Computed values

Compound & Symmetry & Case & Method & Result \\
\hline
Hg$_3$MgTe$_4$ & P-43m, cubic & - & r²SCAN+rVV10 & mass density 6.86 g/cm^3; decomposition energy (negative if stable) 13 meV/atom; cohesive energy per atom 2.12 eV/atom \\
Nb3Si5As & C2 & (13-1) surface & r²SCAN+rVV10 & surface formation energy 2.01 J m-2 \\